crystal, system, theory, remark, "Fermi level, counted upwards from the conduction band minimum, at which the ion takes two electrons and parts into a neutral O vacancy and a distant ion (charge +1) [eV]"
Cl_O defect in a-In-Ga-Zn-O with a cation ratio of In:Ga:Zn = 1:3:6, "on O site, pre-defect bond distances 1.83 Å to Ga and 1.94/1.94/2.40 Å to Zn", DFT-HSE06, a learned potential made the glass; not checked against measurements; one site in one model, 0.13
F_O defect in a-In-Ga-Zn-O with a cation ratio of In:Ga:Zn = 4:1:1, "parent site O, CN = 3: Ga (1.82 Å), In (2.11 Å), In (2.17 Å)", HISS, a learned potential made the glass; not checked against measurements; one site in one model, 0.34
F on O's site in amorphous In-Ga-Zn oxide (In:Ga:Zn = 1:1:2), "at an O site originally bonded to Ga at 1.86 Å, Ga at 1.88 Å, Zn at 1.99 Å", HSE06 (relaxed in HSE06), a learned potential made the glass; not checked against measurements; one site in one model, 0.57
"F-doped amorphous In-Zn-O (one F_O, In:Zn = 1:2)", "O site, originally CN = 4 with r(Zn–O) = 1.95, 1.98 Å and r(In–O) = 2.17, 2.28 Å", HSE06 (relaxed in HSE06), a learned potential made the glass; not checked against measurements; one site in one model; may include the glass's own relaxation, 0.91
"Cl-doped amorphous In-Zn-O (one Cl_O, In:Zn = 1:5)", "O site, originally CN = 4 with r(Zn–O) = 2.00, 2.11 Å and r(In–O) = 2.15, 2.21 Å", HSE06 (relaxed in HSE06), a learned potential made the glass; not checked against measurements; one site in one model; may include the glass's own relaxation, 0.55
F on O's site in amorphous InGaZnO4 (cooled at 3 K/ps), "at an O site originally bonded to Zn at 1.98 Å, In at 2.15 Å, In at 2.17 Å, In at 2.19 Å", DFT-r2SCAN, a learned potential made the glass; not checked against measurements; one site in one model, 1.04
Cl_O defect in a-In-Ga-Zn-O with a cation ratio of In:Ga:Zn = 1:1:4, "O site, originally CN = 4 with r(Zn–O) = 1.97, 1.97 Å and r(In–O) = 2.08, 2.48 Å", DD-PBE0, a learned potential made the glass; not checked against measurements; one site in one model; includes a lasting rearrangement of the glass, -0.04
Cl on O's site in amorphous In-Ga oxide (In:Ga = 1:1), "at an O site originally bonded to Ga at 1.84 Å, Ga at 1.86 Å, In at 2.08 Å", DD-PBE0, a learned potential made the glass; not checked against measurements; one site in one model; a lower form exists; includes a lasting rearrangement of the glass, 0.13
F on O's site in amorphous In-Zn oxide (In:Zn = 1:1), "at an O site originally bonded to Zn at 1.97 Å, Zn at 1.98 Å, Zn at 2.02 Å, In at 2.21 Å", DFT-r2SCAN, a learned potential made the glass; not checked against measurements; one site in one model, 1.35
F_O defect in a-In-Ga-Zn-O with a cation ratio of In:Ga:Zn = 3:2:1, "O site, originally CN = 4 with r(Ga–O) = 1.98, 2.11 Å and r(In–O) = 2.12, 2.19 Å", DFT-HSE06, a learned potential made the glass; not checked against measurements; one site in one model, 0.58
"Cl-doped amorphous In-Zn-O (one Cl_O, In:Zn = 2:1)", "O site, first-shell In at 2.07, 2.15, 2.23 and 2.52 Å in the undefected cell", DD-PBE0, a learned potential made the glass; not checked against measurements; one site in one model; includes a lasting rearrangement of the glass, 0.39
F_O defect in a-In-Ga-Zn-O with a cation ratio of In:Ga:Zn = 1:3:2, "on O site, pre-defect bond distances 1.89 Å to Ga and 1.99/1.99/2.00 Å to Zn", DFT-r2SCAN, a learned potential made the glass; not checked against measurements; one site in one model, 0.81